Simulation summary

- underdense amorphous InGaZnO4 of density 5.53 g/cm³, Ga atom (neighbours O at 1.83, 1.85 and 1.87 Å; H at 1.63 Å; nearest metal Ga at 3.10 Å; 1.63 Å from the defect) at an O vacancy holding one H (charge +1; as H on metal; the missing O was bonded to 1 Ga and 2 Zn; nearest metals Ga at 1.7 Å, Zn at 1.8 Å, Zn at 2.4 Å, Zn at 3.3 Å and Zn at 3.4 Å): HSE06 ΔSCF on r2SCAN geometries (remark: not checked against measurements; a learned potential made the glass; without the cell's charged background, about 0.2 eV higher per unit of positive charge) XPS chemical shift ΔEb of the Ga 2p level relative to its mean in the defect-free film 0.49 eV